{"compound": "Ca2PdZrO6", "space_group": "P21/c", "method": "r2SCAN meta-GGA", "mean atomic volume [A^3/atom]": 12.2}
{"compound": "CaO6P2Ti", "space_group": "P1, no. 1", "method": "r2SCAN+U", "mean atomic volume [A^3/atom]": 13.5}
{"compound": "Ba3MnGe4Sb2", "space_group": "Cmcm", "method": "r2SCAN meta-GGA", "net magnetic moment μ [μB/atom]": 0.00}
{"compound": "CrRu3Si2", "space_group": "P-3m1, no. 164", "method": "r2SCAN meta-GGA", "net magnetic moment μ [μB/atom]": 0.00}
{"compound": "CaMnO3", "space_group": "Pnma", "system": "(101) surface", "method": "r2SCAN meta-GGA", "remark": "may be polar", "surface energy per unit area [J m⁻²]": 1.44}
{"compound": "BaHf5Sn3", "space_group": "C2/m, no. 12", "method": "r2SCAN meta-GGA", "net magnetic moment μ [μB/atom]": 0.00}
{"compound": "GeMn2Se6Ta", "space_group": "Pm, no. 6", "method": "r2SCAN+rVV10", "mean atomic volume [A^3/atom]": 22.5}
{"compound": "BiMg3O5", "space_group": "P-1, no. 2", "method": "r2SCAN+rVV10", "mean atomic volume [A^3/atom]": 11.2}